Computed values

1. amorphous InGaO_x (In/Ga = 1/1), O atom (bonded to 1 In and 2 Ga; 3.02 Å from the defect) at an O vacancy (charge 0; the missing O was bonded to 2 In and 1 Ga; nearest metals Ga at 1.7 Å, In at 1.9 Å, In at 2.0 Å, Ga at 3.7 Å and In at 3.7 Å): r2SCAN meta-GGA (remark: not checked against measurements; a learned potential made the glass; the structure isn't a minimum in HSE06; with the core hole its sign may differ) O 1s binding energy shift without final-state effects, relative to the O average in the defect-free film 0.04 eV, initial-state chemical shift of the O 1s XPS binding energy from the same atom's defect-free value -0.01 eV
2. a-InGaZnO4 obtained at a quenching rate of 3 K ps⁻¹, O atom (bonded to 1 In, 1 Ga and 1 Zn; 2.64 Å from the defect) at interstitial H (charge -1; as H on metal; nearest metals Zn at 1.7 Å, Zn at 1.9 Å, In at 2.2 Å, Ga at 2.7 Å and Ga at 3.1 Å): r2SCAN meta-GGA (remark: not checked against measurements; a learned potential made the glass; usually not the lowest form at this charge; includes a lasting rearrangement of the glass; without the cell's charged background, about 0.2 eV higher per unit of positive charge; with the core hole its sign may differ) O 1s binding energy shift without final-state effects, relative to the O average in the defect-free film -0.53 eV, initial-state chemical shift of the O 1s XPS binding energy from the same atom's defect-free value -0.12 eV
3. amorphous In-Ga-Zn oxide (In:Ga:Zn = 1:3:2), O atom (bonded to 2 In and 1 Ga; 2.83 Å from the defect) at interstitial H (charge -1; as a hydroxyl; nearest metals Zn at 2.4 Å, Zn at 2.5 Å, Zn at 2.8 Å, In at 2.9 Å and Ga at 2.9 Å): r2SCAN meta-GGA (remark: not checked against measurements; a learned potential made the glass; metals trap two of the electrons, and in HSE06 such forms are almost never as stable as charge +1; without the cell's charged background, about 0.2 eV higher per unit of positive charge; with the core hole its sign may differ) O 1s binding energy shift without final-state effects, relative to the O average in the defect-free film -0.15 eV, initial-state chemical shift of the O 1s XPS binding energy from the same atom's defect-free value -0.01 eV
4. amorphous InZnO_x (In/Zn = 1/3), O atom (bonded to 2 In and 2 Zn; 3.47 Å from the defect) at an O vacancy holding one H (charge +1; as H on metal; the missing O was bonded to 1 In and 3 Zn; nearest metals Zn at 1.7 Å, In at 2.1 Å, Zn at 2.2 Å, Zn at 2.5 Å and Zn at 3.1 Å): r2SCAN meta-GGA (remark: not checked against measurements; a learned potential made the glass; without the cell's charged background, about 0.2 eV higher per unit of positive charge; with the core hole its sign may differ) O 1s binding energy shift without final-state effects, relative to the O average in the defect-free film 0.09 eV, initial-state chemical shift of the O 1s XPS binding energy from the same atom's defect-free value -0.07 eV
5. a-In–Ga–Zn–O with cation ratio In:Ga:Zn = 2:1:2, O atom (bonded to 2 Ga and 1 Zn; 2.61 Å from the defect) at interstitial H (charge +1; as a hydroxyl; nearest metals Ga at 2.3 Å, Zn at 2.4 Å, Ga at 2.5 Å, Ga at 2.9 Å and In at 3.3 Å): r2SCAN meta-GGA (remark: not checked against measurements; a learned potential made the glass; includes a lasting rearrangement of the glass; without the cell's charged background, about 0.2 eV higher per unit of positive charge; with the core hole its sign may differ) O 1s binding energy shift without final-state effects, relative to the O average in the defect-free film 0.01 eV, initial-state chemical shift of the O 1s XPS binding energy from the same atom's defect-free value -0.09 eV
6. a-In–Ga–Zn–O with cation ratio In:Ga:Zn = 2:1:1, O atom (bonded to 1 In and 2 Ga; 3.41 Å from the defect) at an O vacancy holding two H (charge 0; as two H on metals; the missing O was bonded to 2 Ga and 1 Zn; nearest metals Ga at 1.9 Å, Zn at 1.9 Å, Ga at 2.2 Å, Ga at 2.8 Å and In at 3.6 Å): r2SCAN meta-GGA (remark: not checked against measurements; a learned potential made the glass; includes a lasting rearrangement of the glass; with the core hole its sign may differ) O 1s binding energy shift without final-state effects, relative to the O average in the defect-free film 0.19 eV, initial-state chemical shift of the O 1s XPS binding energy from the same atom's defect-free value 0.39 eV